Computed values

K$_2$Y$_3$Cu$_4$Sn$_4$ in No. 166 by r2SCAN+rVV10 => volume 27 Å³/atom
ScHfAsP in No. 160 by r2SCAN+rVV10 => volume 19 Å³/atom